| Crystal | Symmetry | Case | Method | Remark | Result |
|---|---|---|---|---|---|
| L12 Fe3Ni | Pm-3m | - | DFT (PBEsol) | doubtful | ρ 8.657 g cm⁻³; mean nearest-neighbor separation 2.485 Å; lattice constant a 3.514 Å; average Ni-site bond length (12 nearest neighbors) 2.485 Å |
| AlTi | P6̄m2 | -1% (0001) biaxial strain | EAM (force field) | - | frequency of the lowest Γ-point optical mode (negative values denote imaginary frequencies) 184.2 1/cm |